First-principles data

We ran the RPA on a second structure type (on r²SCAN's orbitals) on AgI in Fm-3m (type: zinc blende) and found that its RPA relative energy of the zinc-blende phase is -36 meV/atom and its unsigned energy difference vs. the zinc blende polymorph (RPA) is 36 meV/atom. When MoAgAsS in P-3m1, #164 is calculated with r²SCAN+rVV10, the density is 6.94 g cm⁻³ and the atomisation energy per atom is 4.22 eV per atom. We ran r²SCAN+rVV10 on PbZnO2(OH)2 in P21/c and found that its atomic volume is 9.6 Å3/atom. When Mn<sub>2</sub>Pd<sub>3</sub> in I4/mmm, #139 is calculated with DFT (r2SCAN), the E<sub>f</sub> is -0.48 eV per atom.